{"formula": "MgNiIn(100) surface", "sg": "Pnma", "case": "slab thickness = 4.3 Å", "xc": "HSE12s+SOC", "work function [eV]": 3.5}
{"formula": "IrRhZn4Si2", "case": "film, in (11-20) orientation,, ~8 Å thick", "xc": "HISS", "work function [eV]": 5.0}